crystal; system; functional; distortion energy of the surface on adsorption [eV]; distortion energy of the adsorbate, E_dist,ads [eV]; ΔE_int of the deformed adsorbate and slab [eV]; non-local van der Waals contribution to the adsorption energy [eV]
SiH2(NMe2)2 adsorbed on fluorinated α-Al2O3(0001), with 15.3 bridging F per nm²; coverage 0.73 per nm², intact; r2SCAN+rVV10; 0.01; 0.04; -0.45; -0.32